DFT results

1. NbMo₂Ge₂Si₄ (Fmm2): PET-OMAD-S (machine-learned potential) lowest optical phonon at the zone centre (negative if imaginary) 137.7 cm⁻¹
2. Ca₃PbSe₄ (Imma): LDA (remark: doubtful: it includes the strain energy of another functional's geometry) energy relative to the P4/mmm order 0.755 meV/atom